We ran r2SCAN with HSE06's shift on a-Si–B–Zr–Al–O–N (20.8 at.% Si, 11.2 at.% B, 3.3 at.% Zr, 1.9 at.% Al, 52.8 at.% O and 10.1 at.% N) (remark: a learned potential made the glass) and found that its calculated Eg (Tauc) is 4.992 eV and its refractive index n at λ = 633 nm is 1.628. When a-Hf–Zr–Si–Y–O (20.3 at.% Hf, 6.1 at.% Zr, 4.4 at.% Si, 3 at.% Y and 66.2 at.% O) is calculated with r2SCAN with HSE06's shift (remark: a learned potential made the glass), the calculated Eg (Tauc) is 5.526 eV and the refractive index n at λ = 633 nm is 2.014. We ran r2SCAN with HSE06's shift on amorphous Al53B47 oxynitride with 15% N (remark: a learned potential made the glass) and found that its calculated Eg (Tauc) is 5.900 eV and its refractive index n at λ = 633 nm is 1.654. We ran r2SCAN with HSE06's shift on amorphous Sn80Hf20 oxide (remark: a learned potential made the glass) and found that its calculated Eg (Tauc) is 2.763 eV and its refractive index n at λ = 633 nm is 2.064. When a-Si–Al–O–N (25.2 at.% Si, 16.1 at.% Al, 27 at.% O and 31.7 at.% N) is calculated with r2SCAN with HSE06's shift (remark: a learned potential made the glass), the calculated Eg (Tauc) is 5.015 eV and the refractive index n at λ = 633 nm is 1.850. We ran r2SCAN with HSE06's shift on a-Sn–Zn–O (24.5 at.% Sn, 13.2 at.% Zn and 62.3 at.% O) (remark: a learned potential made the glass) and found that its calculated Eg (Tauc) is 2.135 eV and its refractive index n at λ = 633 nm is 2.089. We ran r2SCAN with HSE06's shift on amorphous Ge32Sb30Se19Te19 (remark: a learned potential made the glass; this method failed a lab check: Tauc gap, between like materials) and found that its calculated Eg (Tauc) is 0.379 eV. When a-Al–B–O (22.8 at.% Al, 17.2 at.% B and 60 at.% O) is calculated with r2SCAN with HSE06's shift (remark: a learned potential made the glass), the calculated Eg (Tauc) is 6.610 eV and the refractive index n at λ = 633 nm is 1.597. We ran r2SCAN with HSE06's shift on a-Si–B–Al–O (22.1 at.% Si, 11 at.% B, 2.5 at.% Al and 64.4 at.% O) (remark: a learned potential made the glass) and found that its calculated Eg (Tauc) is 7.892 eV and its refractive index n at λ = 633 nm is 1.464. We ran r2SCAN with HSE06's shift on a-GeTeSe (atomic ratio Ge:Te:Se = 9:37:54) (remark: a learned potential made the glass; this method failed a lab check: Tauc gap, between like materials) and found that its calculated Eg (Tauc) is 0.904 eV. We ran r2SCAN with HSE06's shift on a-Si–Mg–O–N (30.7 at.% Si, 5.4 at.% Mg, 58.2 at.% O and 5.8 at.% N) (remark: a learned potential made the glass) and found that its calculated Eg (Tauc) is 6.327 eV and its refractive index n at λ = 633 nm is 1.556. We ran r2SCAN with HSE06's shift on a-GeTeSe (atomic ratio Ge:Te:Se = 42:35:23) (remark: a learned potential made the glass; this method failed a lab check: Tauc gap, between like materials) and found that its calculated Eg (Tauc) is 0.603 eV. We ran r2SCAN with HSE06's shift on a-Si–Mg–O (21.9 at.% Si, 17.2 at.% Mg and 60.9 at.% O) (remark: a learned potential made the glass) and found that its calculated Eg (Tauc) is 5.900 eV and its refractive index n at λ = 633 nm is 1.585. We ran r2SCAN with HSE06's shift on a-Si–Al–O–N (25.7 at.% Si, 15.7 at.% Al, 25.8 at.% O and 32.8 at.% N) (remark: a learned potential made the glass) and found that its calculated Eg (Tauc) is 4.817 eV and its refractive index n at λ = 633 nm is 1.855. We ran r2SCAN with HSE06's shift on a-Zr–Hf–Si–Mg–O (10.7 at.% Zr, 8.9 at.% Hf, 8.9 at.% Si, 7.1 at.% Mg and 64.3 at.% O) (remark: a learned potential made the glass) and found that its calculated Eg (Tauc) is 5.550 eV and its refractive index n at λ = 633 nm is 1.901. When a-B–Mg–O (29.4 at.% B, 13.2 at.% Mg and 57.4 at.% O) is calculated with r2SCAN with HSE06's shift (remark: a learned potential made the glass), the calculated Eg (Tauc) is 6.899 eV and the refractive index n at λ = 633 nm is 1.555.